Simulation summary

BaSrHfTiO6 in Pmmm
functional: PBE
remark: doubtful: the cell and its end members may not have kept one structure
energy of mixing from BaSrTi2O6 and BaSrHf2O6 in the Amm2 structure: 13.83 meV/atom